Calculated properties

crystal, space group, system, theory, ΔHf [eV per atom], experiment
CoIr4Al5, R-3m, -, r2SCAN, -0.95, -
Nb5Gd2Ca3N10, No. 166, -, r2SCAN, -1.42, -
CsPdF3, I4/mcm, -, r2SCAN, -2.08, -
Pt5Sc2NpLu2, No. 63, -, r2SCAN, -1.26, -
ψ-In2Au3, -, -, r2SCAN, -0.22, -
BiYPo2Se, No. 160, -, optB86b-vdW, -0.85, -
NiFeSi2, No. 4, -, PBE, -0.53, -
Pb3OsSc5, No. 193, -, r2SCAN, -0.54, -
PrBi2O4Cl, P4/mmm, -, r2SCAN+rVV10, -2.22, -
NpAs2, P4/nmm, -, r2SCAN, -0.93, -
Ni2Ba6O9, No. 87, -, r2SCAN+U, -2.35, -
AsI3, No. 43, -, r2SCAN+D4, -0.19, "AsI3 (D0_5, trigonal, R-3): formation enthalpy -58.2 kJ/mol (298 K)"
InNaCs4Te4, No. 23, -, PBE, -0.98, -
MoVO5, No. 40, -, r2SCAN, -2.26, -
Hf2CO2, R-3m, -, r2SCAN+rVV10, -2.53, -
YCo2Si2, I4/mmm, -, PBE, -0.83, -
Ir4CaGe4, No. 97, -, r2SCAN, -0.29, -
LaNaSb2, No. 189, -, r2SCAN+rVV10, -0.86, -
SnRb4SbI3, No. 156, -, r2SCAN+rVV10, -1.24, -
Co6Ga2Se6S3, F222, -, r2SCAN, -0.48, -
V6GaSi, Pm-3, -, r2SCAN, -0.37, -
Cr6ScGe6, No. 38, -, r2SCAN, -0.17, -
TiPO3F3, P-1, no spin, r2SCAN+rVV10, -3.07, -
BiTmPo3, No. 160, -, optB86b-vdW, -0.59, -
K2Ni2(SeO3)3, R3m, -, r2SCAN+U, -1.33, -
ThCeBr7, No. 160, -, r2SCAN+U, -2.02, -
FeIBr2, No. 15, -, r2SCAN, -0.48, -
OsMnLaO6, No. 149, -, r2SCAN+U, -2.23, -
Fe4TlTe5, No. 12, -, r2SCAN, -0.14, -
CsZnP, P63/mmc, -, PBE, -0.42, -
Ca2ThAl6, P6/mmm, -, r2SCAN, -0.33, -
NbBr5, C2/m, -, r2SCAN+D4, -1.02, NbBr5 (monoclinic): formation enthalpy -556 kJ/mol (298 K)